Simulation summary

Within r²SCAN, Mg4PdAl (I422) (remark: without LO-TO splitting) is found to have a highest zone-center phonon of 332 cm-1. In3GaP3As (Cm) (-2.4% (001) biaxial strain) was studied in PET-MAD-S 1.6 (machine-learned potential) (remark: without LO-TO splitting), where its highest zone-center phonon equals 363 cm-1. Sn2PtS3Se3 (Cm) was studied in rVV10 (remark: without LO-TO splitting), where its highest zone-center phonon equals 301 cm-1. MgPdTe (F-43m) was studied in PET-MAD-S 1.6 (machine-learned potential) (remark: without LO-TO splitting), where its highest zone-center phonon equals 188 cm-1.